Computed values

## HfTiC (C2/m), dilute Sn solute
DFT (r2SCAN) results
enthalpy of dissolution per Sn atom: 2.52 eV
solution energy of Sn referenced to its chemical potential at saturation: 3.83 eV
volume change per Sn solute atom: -0.7 Å^3

## monoclinic Nb2Mo2C3 (#12), dilute Sn impurity
DFT (r2SCAN) results
enthalpy of dissolution per Sn atom: 3.61 eV
solution energy of Sn referenced to its chemical potential at saturation: 3.61 eV
volume change per Sn solute atom: 3.7 Å^3

## orthorhombic Hf4SiC2 (#63), dilute Sn impurity
DFT (r2SCAN) results
enthalpy of dissolution per Sn atom: -0.04 eV
solution energy of Sn referenced to its chemical potential at saturation: 0.76 eV
volume change per Sn solute atom: 7.9 Å^3

## trigonal HfZr2N3 (#164), dilute Sn impurity
DFT (r2SCAN) results
enthalpy of dissolution per Sn atom: 3.57 eV
solution energy of Sn referenced to its chemical potential at saturation: 3.57 eV
volume change per Sn solute atom: 3.5 Å^3

## cubic MgSi23 (#223), dilute Sn impurity
DFT (r2SCAN) results
enthalpy of dissolution per Sn atom: 0.34 eV
solution energy of Sn referenced to its chemical potential at saturation: 0.51 eV
volume change per Sn solute atom: 15.0 Å^3

## rhombohedral Ti6GaC (#148), dilute Sn impurity
DFT (r2SCAN) results
enthalpy of dissolution per Sn atom: -1.68 eV
solution energy of Sn referenced to its chemical potential at saturation: -0.31 eV
volume change per Sn solute atom: 5.8 Å^3

## ScHf4N4 (I4/m), dilute Sn solute
DFT (r2SCAN) results
enthalpy of dissolution per Sn atom: 3.77 eV
solution energy of Sn referenced to its chemical potential at saturation: 4.33 eV
volume change per Sn solute atom: 5.5 Å^3

## Fe3Ir2 (C2/m), dilute Sn solute
DFT (r2SCAN) results
enthalpy of dissolution per Sn atom: 0.51 eV
solution energy of Sn referenced to its chemical potential at saturation: 0.82 eV
volume change per Sn solute atom: 8.3 Å^3

## orthorhombic ScTi2N3 (#71), dilute Sn impurity
DFT (r2SCAN) results
enthalpy of dissolution per Sn atom: 3.39 eV
solution energy of Sn referenced to its chemical potential at saturation: 3.39 eV
volume change per Sn solute atom: 6.8 Å^3

## monoclinic MgHf5N6 (#12), dilute Sn impurity
DFT (r2SCAN) results
enthalpy of dissolution per Sn atom: 4.34 eV
solution energy of Sn referenced to its chemical potential at saturation: 4.34 eV
volume change per Sn solute atom: 2.5 Å^3

## orthorhombic TiIrSi (#62), dilute Sn impurity
DFT (r2SCAN) results
enthalpy of dissolution per Sn atom: 1.10 eV
solution energy of Sn referenced to its chemical potential at saturation: 1.36 eV
volume change per Sn solute atom: 10.3 Å^3